Calculated properties

interstitial Au in amorphous TiSi (optimized from starting points in the largest free-volume pockets, avg. over sites) was studied in r²SCAN (remark: a learned potential made the glass), where its Bader effective charge of Au at the easiest hop's saddle, positive for electron loss equals -1.51 e, its Bader volume of Au at the saddle point of the lowest-barrier hop equals 22.3 Å3, its magnetic moment of Au at the saddle point of the lowest-barrier hop equals 0.0 μ_B and its nearest-neighbor distance of Au at the saddle point of the lowest-barrier hop equals 2.40 Å.